First-principles data

surface step AlH3(N(CH3)3)* → N(CH3)3* + AlH3* on I-precovered Mo(110) (5.3 I per nm²), cell cross-section 1.12 nm^2; rev-vdW-DF2 (remark: this method missed its lab check on clean surfaces' barriers; the layer rearranges into a higher form than its reference, and a lower one may exist; no saddle, and the path may rise further); barrier along the proposed path, relative to the gas-phase reactant -0.86 eV
reaction Cl2* → 2 Cl* on Si-terminated C49-TiSi2(021) (axes a < c < b); optB88-vdW//rev-vdW-DF2 (remark: the same calculation in rev-vdW-DF2 missed its lab check; no saddle, as the path falls straight to the products; a reactant or product has no intact minimum); barrier along the proposed path, relative to the gas-phase reactant -0.29 eV
surface reaction Si3H8(a) → SiH3SiH2(a) + SiH3(a) on Si-terminated TaSi2(10-12) with F preadsorbed at 15.7 atoms nm⁻², cell cross-section 1.53 nm^2; RPBE//rev-vdW-DF2 (remark: the layer has a lower arrangement that the search missed; the surface itself rearranges; counts from the reactant's rearranged layer; the search may have missed a lower arrangement of the layer; may include a further rebuilding of the surface; no saddle, and the path may rise further); barrier along the proposed path, relative to the gas-phase reactant 2.74 eV
elementary step CoH(PF3)4* → Co(PF3)4* + H* on the Si-terminated (111) surface of CoSi2 at a preadsorbed Si coverage of 16.1 nm⁻², cell cross-section 1.49 nm^2; RPBE//rev-vdW-DF2 (remark: no saddle, and the path may rise further); barrier along the proposed path, relative to the gas-phase reactant 0.82 eV
H scission step BH2OC(CH3)(CHC(CH3)(O))* → BHOC(CH3)(CHC(CH3)(O))* + H* on the (100) facet of Ir; r2SCAN+rVV10//rev-vdW-DF2 (remark: the same calculation in rev-vdW-DF2 missed its lab check; no saddle was found on the path); barrier along the proposed path, relative to the gas-phase reactant -2.93 eV
the reaction O3* → O2* + O* on Rh(211) precovered with 1.7 (MeCp) per nm², 1.78 nm² cell; RPBE//rev-vdW-DF2 (remark: the layer has a lower arrangement that the search missed; no saddle was found on the path); barrier along the proposed path, relative to the gas-phase reactant -2.35 eV